1. CdAu$_{4}$La$_{2}$Ge [R$\bar{3}$m], +1.6% biaxial strain in the (10-10) plane: PET-OMat-S (machine-learned potential) strain-induced change in total energy 2.369 meV/atom, average in-plane stress (σ$_{xx}$ + σ$_{yy}$)/2 (tensile > 0) 1.006 GPa
2. GaAuS$_{3}$ [Cc]: PET-MAD-S 1.6 (machine-learned potential) bulk modulus B 40 GPa
3. ε-FeSi [P2$_{1}$3]: DFT-PBEsol (remark: doubtful: the gap is so narrow that the bands may be crossed or inverted) theoretical energy band gap 0.1 eV; vs expt.: band gap = 0.06 eV (cubic, approximate, below 100 K; gap closes at higher temperature)
4. AlGaAsSb [R3m], +0.8% biaxial strain in the (0001) plane: DFT (LDA) strain-induced change in total energy 1.209 meV/atom, average in-plane stress (σ$_{xx}$ + σ$_{yy}$)/2 (tensile > 0) 1.029 GPa
5. TaSi$_{5}$C$_{6}$ [P3m1]: GFN1-xTB (tight binding) DOS near E$_{F}$ (about ±0.4 eV) 0.228 states/eV per atom
6. Mg$_{3}$Li$_{2}$F$_{8}$ [R$\bar{3}$m], on the lattice of Li2Mn3F8: rev-vdW-DF2 mean distance to the closest neighbouring atom 1.999 Å, average distance from the Mg site to its 6 nearest neighbors 2.045 Å
7. WZr3Si2Ge2 [Pm]: SevenNet-0 (machine-learned potential) Voigt–Reuss–Hill shear modulus 36.14 GPa, Young's modulus (Voigt–Reuss–Hill average) 100.6 GPa, ν (Hill average) 0.392, longitudinal wave velocity of the polycrystalline aggregate 5.095 km/s, transverse sound velocity v$_{t}$ of the polycrystalline aggregate 2.146 km/s, Θ$_{D}$ (elastic) 278.6 K
8. Pd$_{3}$Rh$_{3}$MnP$_{4}$ [Amm2]: DFT-PBE E$_{f}$ -0.5 eV per atom
9. CoI$_{2}$ [P$\bar{3}$m1], at 0.5 GPa: rev-vdW-DF2 lattice parameter a 3.840 Å, c lattice constant 6.150 Å, density 6.613 g/cm³, mean distance to the closest neighbouring atom 2.647 Å, distance from cobalt to the closest atom in its first coordination shell 2.647 Å, longest Co bond length in the first coordination shell 2.647 Å; vs expt.: CoI2 (CdI2 type, P-3m1) at ambient pressure: a = 3.97 Å; CoI2 (P-3m1) at ambient pressure: density = 5860 kg/m³ (298 K)
10. Ni$_{4}$PtMnFe$_{2}$ [Pmm2]: DFT-PBEsol (remark: not the ground state) volume per atom 12 Å³/atom
11. AuAg2Sn3 [Fmm2]: MS2 DOS near E$_{F}$ (about ±0.2 eV) 0.337 states/eV per atom
12. MoWO$_{6}$ [Cmm2], started as Cmm2 (form 1): DFT-PBE (remark: doubtful: it includes the strain energy of another functional's geometry) E$_{f}$ -2.0 eV per atom